First-principles data

| crystal | symmetry | system | functional | remark | result |
|---|---|---|---|---|---|
| In₂ZnTeS₃ | P2/m, monoclinic | - | r2SCAN+rVV10 | - | dNN(Zn–S) 2.33 Å; dNN(In–S) 2.42 Å; dNN(Zn–Te) 2.64 Å |
| (1 0 0) C₃H₁₀N₂TeZn surface | Pbcm, orthorhombic | outermost layer H, subsurface CH₂, from the bulk band edges | r2SCAN+rVV10 | - | ionization energy 4.04 eV |
| LiCa₂C₃H | P4/mbm, tetragonal | Li vacancy (V_Li), in the growth that favours it most | r2SCAN with HSE06 band edges | - | defect formation energy of the 0 charge state for EF at the valence band edge 1.08 eV; defect formation energy of the -1 charge state for EF at the valence band edge 1.09 eV |
| 4H-silicon carbide | - | C-on-Si antisite neighboring a N interstitial defect (C_Si–Nᵢ) | HSE06 hybrid DFT | the host may rearrange around C_Si–N_i(+3); C_Si–N_i(+2) can rearrange into a lower defect; the host may rearrange around C_Si–N_i(+2); C_Si–N_i can rearrange into a lower defect | ε(2+/3+) − Ev 0.35 eV; Ec − ε(2+/3+) 2.79 eV |
| (01-12) Ru₃Hf₂Sb₂ surface | R3m, rhombohedral | outermost layer half a plane of Ru, subsurface 2 Sb, from the bulk band edges | r2SCAN meta-GGA | - | ionization energy 4.40 eV |
| wurtzite AlN | P63mc | Si on Al's site next to Zr on Al's site | HSE06 hybrid DFT | the host may rearrange around Si_Al–Zr_Al(-1) | ε(-/0) − Ev 4.99 eV; Ec − ε(-/0) 0.60 eV |
| BeZnSe₂ | I-42d, tetragonal | Li-for-Be substitution (Li_Be) | r2SCAN with HSE06 band edges | further charges may be stable | unpaired electron number in the q = 0 state 1; unpaired electron number in the q = -1 state 0.00 |
| DyCr6Ge6 | Amm2 | (010) surface, ending in 2 Ge over 2 Cr | r2SCAN meta-GGA | - | WF 4.68 eV |
| CoSn₂ (cobalt distannide) | I4/mcm, tetragonal | (1 1 0) surface plane, outermost layer half a plane of Sn, subsurface Sn | r2SCAN meta-GGA | - | magnetic moment within the atomic spheres of the uppermost Co atoms 1.23 Bohr magnetons |
| Ru2Si3 | Pbcn | (100) surface, ending in Si over Si and Ru, from the bulk band edges | r2SCAN meta-GGA | - | electron affinity 4.41 eV |
| Sb₂(SO₄)₃ (antimony sulfate) | P2₁/c, monoclinic | O vacancy (V_O), site 4e at 0.21 0.06 0.07 | HSE06 hybrid DFT | - | ε(0/2+) − Ev 1.98 eV; Ec − ε(0/2+) 3.60 eV |
| (1 1 1) CdNa₂Cl₄ surface | Pbam, orthorhombic | outermost layer Cl, subsurface Cl and Na, from the bulk band edges | r2SCAN meta-GGA | - | ionization energy 7.41 eV |
| (0001) CuSmSi surface | P6₃/mmc, hexagonal | outermost layer half a plane of Sm, subsurface CuSi | r2SCAN meta-GGA | - | WF 1.93 eV |
| Ca₈SrAs₆ | R-3, rhombohedral | As self-interstitial (Asᵢ), in the growth that favours it most | r2SCAN+rVV10 with HSE06 band edges | - | defect formation energy of the +3 charge state for EF at the valence band edge 2.12 eV; defect formation energy of the +2 charge state for EF at the valence band edge 1.83 eV; defect formation energy of the +1 charge state for EF at the valence band edge 1.77 eV; defect formation energy of the 0 charge state for EF at the valence band edge 2.52 eV; defect formation energy of the -1 charge state for EF at the valence band edge 3.27 eV; defect formation energy of the -2 charge state for EF at the valence band edge 4.51 eV |
| KBiSe2 | R-3m | (10-14) surface, ending in Se over KBi | r2SCAN+rVV10 | - | average surface stress (fxx + fyy)/2 (positive in tension) 0.2 N/m |
| (1 0 0) spinel magnesium orthogermanate surface | - | outermost layer half a plane of Mg₂O₄, subsurface Ge, from the bulk band edges | HSE06 hybrid DFT | - | electron affinity 4.80 eV |